Simulation summary

According to r²SCAN+D3(BJ), Ga3I3SeTe2Zn3 [P31m] has a formation energy of -0.53 eV/atom.

At the r2SCAN level, Bi2Eu3 [P-3m1] shows a formation energy of -1.04 eV/atom.

At the SevenNet-0 (machine-learned potential) level, Na2SbO3F [I4mm] shows a formation energy of -1.82 eV/atom.

At the LAK level, IrNiTa [P6_3/mmc] shows a formation energy of -0.49 eV/atom.

At the rev-vdW-DF2 level, SrCuGe3 [I4mm] shows a formation energy of -0.33 eV/atom.

According to r2SCAN, Cd3Sn [Pm-3m] has a formation energy of 0.09 eV/atom.

According to MACE-MPA-0 (machine-learned potential), AlGa2N5Sc2 [R3m] has a formation energy of -1.02 eV/atom.

According to MS0, BaPtSe6 [P-1] has a formation energy of -0.60 eV/atom.

According to r2SCAN, LiPt5 [C2/m] has a formation energy of -0.28 eV/atom.

At the optPBE-vdW level, ordered Zn0.5Cd0.5O2 [P2_1/c] shows a formation energy of -0.82 eV/atom.

At the r2SCAN level, KTlH2F4 [I422] shows a formation energy of -2.12 eV/atom.

At the PBEsol level, HfS (hafnium monosulfide) [I4_1md] shows a formation energy of -1.64 eV/atom.